compound, symmetry, theory, result, observed
hexagonal La2O3, -, CHGNet 0.3.0 (machine-learned potential), second-order elastic constant C44 35.05 GPa; Poisson's ratio (Voigt–Reuss–Hill average) 0.428; polycrystalline longitudinal sound velocity 4.602 km s⁻¹; transverse elastic wave velocity in the polycrystal 1.636 km s⁻¹; Θ_D (elastic) 216.5 K, Debye temperature 433 K
Ba2ScNbO6, Pmm2, DFT-PBE, orientationally averaged effective hole mass (harmonic average) 1.683 m_0, -